Computed values

We ran r2SCAN+rVV10 on Ge(100)-(2×1) with singly H-capped dimer atoms and 1.6 O/nm² adsorbed (lateral cell area of 1.28 nm²) (remark: a rebuilt layer, which a real surface needn't reach) and found that its back bonds broken per computational cell is 1.
We ran r2SCAN+rVV10 on H-covered GaAs(110) at a coverage of 17.7 H atoms/nm², starting from the clean surface (lateral cell area of 1.35 nm²) (remark: a rebuilt layer, which a real surface needn't reach) and found that its back bonds broken per computational cell is 8.
When initially bare rutile GeO2(110), after replacing 2.8 O per nm² by S (lateral cell area of 1.07 nm²) is calculated with r2SCAN+rVV10 (remark: sensitive to the slab's thickness), the back bonds broken per computational cell is 0.
We ran r2SCAN+rVV10 on initially bare MgO(100) after substitution of 5.7 O/nm² by S (lateral cell area of 1.41 nm²) (remark: a rebuilt layer, which a real surface needn't reach) and found that its back bonds broken per computational cell is 5.